First-principles data

r²SCAN+U and HSE06 run on cubic perovskite NiRbF3 finished: frequency of the strongest IR mode = 388 cm-1, highest infrared intensity among the vibrational modes = 498 km/mol, infrared intensity sum = 1011 km/mol, largest ωLO among the polar modes = 474 cm-1
DFT (r2SCAN) run on MnMg2CaS4 [I4/mmm], at 300 K finished: lattice thermal conductivity κL = 3.2 W m⁻¹ K⁻¹, phonon thermal conductivity of the isotopically pure crystal = 3.3 W m⁻¹ K⁻¹, lattice thermal conductivity of a polycrystal with 100 nm grains = 2.5 W m⁻¹ K⁻¹, lattice component of thermal diffusivity = 1.6 mm²/s, heat capacity at constant volume (Cv) = 2.00 MJ/(m³ K), heat-capacity-weighted anharmonic linewidth (% of frequency) = 5.1
DFT (r2SCAN) run on ThFeAsN [P4/nmm] finished: Th-projected ⟨ωph⟩ = 122 cm-1, Fe-projected ⟨ωph⟩ = 181 cm-1, As-projected ⟨ωph⟩ = 159 cm-1, N-projected ⟨ωph⟩ = 471 cm-1
DFT (r2SCAN) run on Zr3Sr2O8 [C2/m] finished: averaged Sr self-IFC = 122 N/m, averaged Zr self-IFC = 367 N/m, averaged O self-IFC = 182 N/m
r²SCAN+rVV10 run on YBaSe2F [P4/mmm] finished: averaged Ba self-IFC = 36 N/m, averaged Y self-IFC = 192 N/m, averaged Se self-IFC = 85 N/m, averaged F self-IFC = 94 N/m
HSE06 + spin-orbit coupling run on Cu2Bi2O2SeS [P4mm] finished: intrinsic electrical conductivity divided by the relaxation time at 600 K = 0.0026 ×10¹⁸ per Ω m s, intrinsic electrical conductivity divided by the relaxation time at 900 K = 0.072 ×10¹⁸ per Ω m s
DFT (r2SCAN) run on ScInF6 [R-3] finished: E_f = -3.5 eV per atom
HSE06 + spin-orbit coupling run on InY3C [Pm-3m] finished: intrinsic Seebeck coefficient at 300 K with DOS scattering = 21 μV/K, intrinsic Seebeck coefficient at 600 K with DOS scattering = 19 μV/K, intrinsic Seebeck coefficient at 900 K with DOS scattering = 9 μV/K